When manganese replacing gallium next to a vacant nitrogen site (Mn_Ga–Va_N) in wurtzite gallium nitride (space group P63mc) (charge -1, spin 2, about C1 symmetry, nucleus: N with 4 Ga at 1.92 to 1.96 Å, 3.64 Å from the atom with the most spin) is calculated with DFT-HSE06 (remark: may be spin-contaminated), the principal component of A(¹⁴N) with the smallest absolute value is -3.93 MHz, the ¹⁴N principal hyperfine coupling constant (middle by magnitude) is -4.12 MHz, the largest-magnitude principal value of the ¹⁴N hyperfine tensor is -4.68 MHz and the core polarisation term of the ¹⁴N isotropic HFCC is 0.17 MHz.
When the gas-phase protolysis Pt(CH3)2(cod) + H2O2 → Pt(CH3)(OOH)(cod) + CH4 (cod: 1,5-cyclooctadiene) is calculated with ωB97X-D3(BJ), the molar activation entropy from infinitely separated reactants along the singlet reaction path at 1 bar and 298 K is -170.3 J/(mol K) and the change in zero-point energy on going from the free reactants to the singlet transition state is -6.1 kJ/mol.
We ran DFT-HSE06 on fluorine replacing oxygen next to yttrium replacing zirconium (F_O–Y_Zr) in monoclinic zirconia (charge-state-specific ground-state geometry) (remark: the supercell may bias an open shell's anisotropy; not checked against measurements) and found that its min eig(Pij), elastic dipole tensor, q = +1, EF − E_VBM = 0 (positive for expansion) is 6.6 eV, its intermediate principal double-force moment of the defect (elastic dipole, positive = expansive), charge +1, Fermi level at the top of the valence band is 9.4 eV and its largest principal value of the elastic dipole tensor in charge state +1 with the Fermi level at the VBM (positive for lattice expansion) is 10.3 eV.
When adsorbed NH3 → adsorbed NH2 + adsorbed H on θ-CuAl2(101) with Al/Cu termination is calculated with rev-vdW-DF2 (remark: this method missed its lab check), the transition-state energy relative to the adsorbed reactant is 0.94 eV and the apparent activation barrier, referenced to the gas-phase reactant is 0.09 eV.